Within LAK ΔSCF on r²SCAN geometries, an O atom (bonded to 2 W at 1.99 to 2.11 Å and 1 Hf at 2.04 Å; 2.9 Å from the defect's centre; 1.3 Å outside the electrode's outer plane that the polarization points away from) at N on O's site (1.3 Å outside the electrode's outer plane that the polarization points away from) in a stack of o-phase Hf0.5Zr0.5O2 with W(001) top and bottom electrodes and 6.0 added O per nm² (remark: atoms' shifts narrowly missed their lab check; one small model of the interface; the stack has a lower, rebuilt form; the oxide's binding energies are probably too high) is found to have a core-level O 1s binding energy (from the Fermi level, calibrated to one measured line) of 529.99 eV. Within optB88-vdW//rev-vdW-DF2, Ta(NH2)I4* → TaI4* + NH2* on the N-terminated ε-TaN(10-11) surface (remark: this method puts whole depositions too far uphill) is found to have a reaction energy (each species adsorbed separately) of -0.53 eV. an MFM capacitor at 0 V (ferroelectric: Pca21 Hf0.5Zr0.5O2 (111), both electrodes: Rh (111)) (6 cation planes thick, ordered alloy, fcc Rh strained to fit the film, abrupt single-domain model, polarization counted from cubic fluorite, with 1/2 O removed and 1/2 F added for each outermost cation at its top interface, polarized toward the top interface) was studied in LDA on r²SCAN+rVV10 geometries (remark: not checked against measurements), where its shift of the top interface's electron barrier from the stoichiometric interface's equals -0.16 eV. Within GGA-PBEsol, Mo at the Σ5 (210)[001] symmetric tilt grain boundary in fcc Cu (1.17 solute atoms per nm²) (remark: the same calculation in r2SCAN missed its lab check) is found to have a segregation energy from its most stable site in bulk Cu (negative if bound) (most stable site) of -0.36 eV.